15R-carborundum (space group R3m)
functional: DFT (LDA)
calculated E_g (direct): 3.204 eV
experimental value: SiC (3C, F-43m): smallest direct gap = 6.0 eV (298 K)